Calculated properties

Formula	Functional	Remark	Result
lone tantalum atom on a free-standing one-layer 1H-TaS₂ membrane with one vacant S column (two S atoms missing)	RPBE on rev-vdW-DF2 geometries	not checked against measurements	barrier to pass through the sheet from where it lands 2.09 eV
one Co atom on free-standing monolayer 1T-SnS2 with two S vacancies, one in each face and as close as they can be	rev-vdW-DF2 on r2SCAN+rVV10 geometries	not checked against measurements	barrier to pass through the sheet from where it lands 1.79 eV
one Fe atom on free-standing monolayer GaS with one S vacancy in the upper face	HSE06+rVV10 on r2SCAN+rVV10 geometries	not checked against measurements; a trap on the path costs more to leave; from below, a trap on the path costs more to leave; leaving the opening costs more	barrier to pass through the sheet from where it lands (from above) 1.69 eV; barrier to pass through the sheet from where it lands (from below) 0.82 eV
single K atom on freestanding h-BN monolayer with a 21.8° tilt grain boundary of pentagon-heptagon (5-7) pairs containing B-B bonds	RPBE on r2SCAN+rVV10 geometries	not checked against measurements	barrier to pass through the sheet from where it lands (from above) 8.12 eV; barrier to pass through the sheet from where it lands (from below) 7.88 eV
one Hf atom on free-standing monolayer 1T-HfS2 with one S vacancy in the upper face	rev-vdW-DF2 on r2SCAN+rVV10 geometries	not checked against measurements	barrier to pass through the sheet from where it lands (from above) 2.13 eV; barrier to pass through the sheet from where it lands (from below) 2.40 eV
single Sn atom on free-standing graphene with a six-atom vacancy (one ring removed) whose 6 edge atoms are each terminated by one H	HSE06+rVV10 on r2SCAN+rVV10 geometries	not checked against measurements	barrier to pass through the sheet from where it lands 1.82 eV
isolated Nb atom on defective free-standing ML 1H-WS₂ (one V_S, upper S sublayer)	r2SCAN+rVV10	not checked against measurements; from below, a trap on the path costs more to leave	barrier to pass through the sheet from where it lands (from above) 4.73 eV; barrier to pass through the sheet from where it lands (from below) 1.83 eV
Na adatom on free-standing 1H-phase MoS₂ monolayer under 2% biaxial tension with a top-face and a bottom-face S vacancy placed as close as possible	rev-vdW-DF2 on r2SCAN+rVV10 geometries	not checked against measurements	barrier to pass through the sheet from where it lands 5.02 eV
one Sn atom on free-standing pristine monolayer GaSe	r2SCAN+rVV10	not checked against measurements; may not be converged; assumes that the spin changes freely	barrier to pass through the sheet from where it lands 1.36 eV
one Mo atom on free-standing monolayer 1H-MoS2 with three empty S columns about one ring	r2SCAN+rVV10	not checked against measurements; leaving the opening costs more	barrier to pass through the sheet from where it lands 1.91 eV
one Nb atom on a perfect, vacancy-free 1H-MoS₂ ML sheet (freestanding)	RPBE on r2SCAN+rVV10 geometries	not checked against measurements; a trap on the path costs more to leave; assumes that the spin changes freely	barrier to pass through the sheet from where it lands 2.37 eV
one Fe atom on defect-free freestanding single-layer 1T-HfS₂	RPBE on r2SCAN+rVV10 geometries	not checked against measurements; may not be converged	barrier to pass through the sheet from where it lands 2.95 eV